Calculated properties

- NbMoO$_{4}$ (#119), (100) surface plane, 7.9 Å thick film: hybrid DFT (HSE06) E$_{vac}$ − E$_{F}$ 3.85 eV
- MoNiB$_{2}$ (#62): MACE-MPA-0 (machine-learned potential) lowest zone-centre optic mode frequency (negative when imaginary) 104.3 1/cm
- Ag$_{2}$CdGeTe$_{2}$S$_{2}$ (#5): DFT-PBEsol computed electronic band gap 0.19 eV
- VMn3Te8, Cr substituting for Mn in a sheet, 1 in 9: DFT-PBEsol density of states within about 0.4 eV of the Fermi energy 0.619 states/eV per atom, spin polarisation near the Fermi level -2.40 %, maximum atom-resolved spin moment 2.790 Bohr magnetons
- CrCo$_{5}$Al$_{4}$ (#123), (101) surface plane, 11.1 Å thick film: DFT (r2SCAN) density of states within about 0.2 eV of the Fermi energy 0.494 states/eV per atom, spin polarisation near the Fermi level 35.61 %, maximum atom-resolved spin moment 2.166 Bohr magnetons
- NbPd$_{4}$ (#87): hybrid DFT (HSE06) (remark: doubtful: it includes the strain energy of another functional's geometry) E$_{f}$ -0.47 eV atom⁻¹
- ZrIr$_{2}$ (#141), (001) surface plane, 6.2 Å thick film: DFT-PBEsol density of states within about 0.2 eV of the Fermi energy 1.110 states/eV per atom
- Ga5Al7 (C2/m): HSE12s density of states within about 0.4 eV of the Fermi energy 0.344 states/eV per atom
- LaMn$_{4}$Al$_{8}$ (#139), neutral Mn self-interstitial, 26 atoms per supercell, pure elements as reference: DFT (r2SCAN) (remark: not the ground state; doubtful) E$_{f}$ 2.06 eV
- InGa$_{7}$TeSe$_{7}$ (#156): DD-RSH-CAM computed largest eigenvalue gap in the neighborhood of the Fermi level 1.602 eV, computed HOMO-LUMO gap 1.602 eV
- Zr$_{5}$Cu$_{2}$Al (#139), (100) surface plane, 10.7 Å thick film: r2SCAN+D3(BJ)-ATM+SOC E$_{vac}$ − E$_{F}$ 3.69 eV
- Au$_{2}$Ag$_{3}$ (#71), (010) surface plane, 4.1 Å thick film: DFT (r2SCAN) specific surface energy 1.07 J/m2
- SnGeO$_{4}$ (#12): rigid-ion Morse (force field) average volume per atom 13.2 Å3/atom
- Nb2W5C7 (P-6m2), N substituting for C (site 2 of 4), 14.3% N: DFT (r2SCAN) density of states within about 0.4 eV of the Fermi energy 0.261 states/eV per atom
- Mn6Fe3Co2Ge (Cmmm): DFT-PBEsol average volume per atom 11.2 Å3/atom
- hexagonal tungstia (#191): vdW-DF2 (remark: doubtful: it includes the strain energy of another functional's geometry) E$_{f}$ -2.43 eV atom⁻¹ [measured: WO3 (P21/c): formation enthalpy -195.7 kcal/mol, or -2.122 eV/atom (298 K)]